With DFT-r2SCAN, we obtain for interstitial Ar in ceria (CeO2) (space group Fm-3m) (remark: this charge state isn't settled) a closest argon–oxygen distance, charge state -1 of 2.51 Å.